Q: What does HSE give for the C_Al-V_Al associate in corundum (alumina) (charge +1, spin 3/2, about C1 symmetry, nucleus: Al with 6 O at 1.89 to 1.95 Å, part of the defect, 3.71 Å from the atom with the most spin) (remark: a state with opposed spins is lower; the ground state is unsure; the isotropic part lacks core polarization)?
A: The principal ²⁷Al hyperfine value (smallest in size) is 0.24 MHz, the principal ²⁷Al hyperfine value (middle in size) is -0.28 MHz and the principal ²⁷Al hyperfine value (largest in size) is -0.29 MHz.

Task: estimate the HSE result for the H_i-N_i associate in aluminum nitride (charge -1, spin 1/2, about Cs symmetry, nucleus: Al with 5 N at 1.93 to 2.00 Å, 1.93 Å from the atom with the most spin) (remark: this charge is never the stable one; the isotropic part lacks core polarization).
Answer: principal ²⁷Al hyperfine value (smallest in size) 5.72 MHz, principal ²⁷Al hyperfine value (middle in size) -10.3 MHz and principal ²⁷Al hyperfine value (largest in size) -11.1 MHz

Q: What does HSE give for the point defect Al_Si in sinoite (disilicon dinitride oxide) (charge +1, spin 1, about C1 symmetry, nucleus: Al with 1 O at 1.67 Å and 3 N at 1.79 to 1.90 Å, part of the defect, 1.88 Å from the atom with the most spin) (remark: the isotropic part lacks core polarization)?
A: The principal ²⁷Al hyperfine value (smallest in size) is -23.0 MHz, the principal ²⁷Al hyperfine value (middle in size) is -23.2 MHz and the principal ²⁷Al hyperfine value (largest in size) is -24.3 MHz.

Q: What does HSE give for the Al_Si-N_O associate in α-quartz silica (charge 0, spin 1, about C1 symmetry, nucleus: Al with 3 O at 1.69 to 1.70 Å and 1 N at 1.93 Å, part of the defect, 1.93 Å from the atom with the most spin) (remark: the isotropic part lacks core polarization)?
A: The principal ²⁷Al hyperfine value (smallest in size) is -13.3 MHz, the principal ²⁷Al hyperfine value (middle in size) is -16.7 MHz and the principal ²⁷Al hyperfine value (largest in size) is -17.0 MHz.

Task: estimate the HSE result for the Al_Si-C_i associate in silicon (charge 0, spin 1/2, about C2v symmetry, nucleus: Al with 1 C at 1.88 Å and 2 Si at 2.35 Å, part of the defect, 1.88 Å from the atom with the most spin) (remark: the isotropic part lacks core polarization).
Answer: principal ²⁷Al hyperfine value (smallest in size) -37.0 MHz, principal ²⁷Al hyperfine value (middle in size) -39.3 MHz and principal ²⁷Al hyperfine value (largest in size) -40.3 MHz

Task: estimate the HSE result for Al on Hf's site next to a vacancy of O in HfZrO4 (Pc) (polar orthorhombic phase, Hf and Zr in alternate (001) planes, charge +2, spin 1/2, on the O site with 2 Hf and 2 Zr at a mean 2.19 Å, about C1 symmetry, nucleus: Al with 6 O at 1.91 to 1.96 Å, part of the defect, 1.94 Å from the atom with the most spin) (remark: the isotropic part lacks core polarization).
Answer: principal ²⁷Al hyperfine value (smallest in size) -24.6 MHz, principal ²⁷Al hyperfine value (middle in size) -27.4 MHz and principal ²⁷Al hyperfine value (largest in size) -27.8 MHz